According to DFT-r2SCAN, CoMn$_7$ (R$\bar{3}$m, no. 166) (remark: doubtful) has a heat of formation of 0.15 eV per atom.
According to DFT-PBEsol, Al$_4$Co$_2$Pt (R$\bar{3}$m, no. 166) (R-3m order with 50% unlike pairs) has a heat of formation of -0.70 eV per atom.
According to DFT-r2SCAN, chalcopyrite copper aluminum disulfide (+1% biaxial strain in the (001) plane) has a conduction-band effective mass of 0.43 m_e. In the lab, unstrained CuAlS2 (I-42d) shows an electron mass of 0.12 m_e (single crystal, exciton reflectivity analysis).
According to r2SCAN+rVV10, CdO$_4$Sn$_2$Zn (Imm2, no. 44) has a volume of 16.4 Å^3/atom.
According to DFT-PBEsol, MoRu2 (C2/m) has a volume of 14.0 Å^3/atom.
At the DFT-HSE06 level, Hf2Mn (I4/mmm) (on the lattice of Ta2Mn) shows a bulk modulus of 213 GPa.
At the DFT (LDA) level, AgAuPd$_2$Sn$_4$ (P$\bar{3}$m1, no. 164) (+1% uniaxial strain along [0001]) shows a computed E$_g$ of 0.00 eV.
According to TM, CdPbSe$_2$ (P3m1, no. 156) (at 6 GPa) has a hole effective mass m$_h$* harmonically averaged over directions of 0.749 m_e.
At the DFT-r2SCAN level, Al$_5$RhTa (P4/mmm, no. 123) (on the lattice of ZrRhAl5) shows a density of states N(E) averaged over approximately E$_F$ ± 0.2 eV of 0.442 states/eV per atom, a polycrystalline shear modulus in the Voigt-Reuss-Hill approximation of 61.93 GPa, a modulus of elasticity (Hill average) of 157.3 GPa, a stiffness matrix element C11 of 204.4 GPa, a stiffness matrix element C12 of 54.37 GPa and a stiffness matrix element C13 of 76.48 GPa.
According to r2SCAN+D3(BJ), AlGaS2 (Cm) has a volume of 21.7 Å^3/atom.
At the DFT-PBEsol level, Ag$_3$BrCl$_2$Te$_6$ (P1, no. 1) shows an a of 6.293 angstrom, a b of 6.676 angstrom, a lattice parameter c of 8.776 angstrom, a ρ$_{calc}$ of 6.069 g cm⁻³, a ⟨d$_{NN}$⟩ of 2.749 angstrom and a distance from chlorine to the closest atom in its first coordination shell of 2.825 angstrom.
According to PET-OMAD-S (machine-learned potential), LiS$_3$Ta (Pnma, no. 62) (+3% biaxial strain in the (010) plane, other dimensions held) (remark: doubtful: the cell's symmetry or starting geometry may have kept it from a lower structure) has an E$_{strain}$ of 24.58 meV/atom and a half-trace of the in-plane stress tensor (compression negative) of -0.465 GPa.
At the DFT-PBEsol level, FeHf$_2$Si (Cmcm, no. 63) shows a heat of formation of -0.62 eV per atom.
At the DFT-PBEsol level, ordered Ga$_{0.4}$Al$_{0.6}$P (R3m, no. 160) shows a conduction-band effective mass of 0.34 m_e.
At the DFT-PBEsol level, BaHLiO (P4/nmm, no. 129) shows a computed lowest direct bandgap of 2.188 eV.
According to DFT-PBEsol, CuFeGa$_2$ (P4/mmm, no. 123) (+2.4% uniaxial strain along [001]) has a volume of 12.5 Å^3/atom.
At the HSE12 level, Hg$_4$MgS$_3$Se$_2$ (R3m, no. 160) shows a volume of 26.5 Å^3/atom.
According to HSE06@PBE, YTaO4 (P-4m2) (at 2.5 GPa) has a computed E$_g$ of 4.39 eV. Experiment gives YTaO4 (phase not stated) at ambient pressure an optical gap of 5.2 eV (luminescence excitation spectrum).
According to DFT-PBEsol, B$_3$C$_2$Gd$_2$ (Cmmm, no. 65) (+0.75% uniaxial strain along [001]) has an a of 3.373 angstrom, a b of 13.64 angstrom, a lattice parameter c of 3.693 angstrom, a ρ$_{calc}$ of 7.250 g cm⁻³, a ⟨d$_{NN}$⟩ of 1.778 angstrom and a distance from carbon to the closest atom in its first coordination shell of 1.440 angstrom.
At the r2SCAN+rVV10+SOC level, ClITeZr (R3m, no. 160) shows a conduction-band effective mass of 1.14 m_e.
At the BEEF-vdW level, AsPtS (P2$_1$3, no. 198) shows a volume of 18.7 Å^3/atom.
At the DFT-r2SCAN level, Ce1 Ge2 Mn1 Ni1 (I-4m2, tetragonal) shows a maximum local spin moment of 3.684 μ_B.
According to DFT-PBEsol, SrRh2Si2 (I4/mmm) has a ρ$_{calc}$ of 6.676 g cm⁻³, a ⟨d$_{NN}$⟩ of 2.547 angstrom, an a of 4.100 angstrom, a lattice parameter c of 10.35 angstrom and a ⟨d⟩ from the Sr site to its 16 NNs of 3.254 angstrom.
At the DFT-r2SCAN level, ScBi3Sb2Se9 (P3m1) (remark: doubtful: it includes the strain energy of another functional's geometry) shows a heat of formation of -0.61 eV per atom.